Calculated properties

* InGa2AlAs4 (Pmm2): DD-RSH-CAM calculated lowest direct bandgap 1.363 eV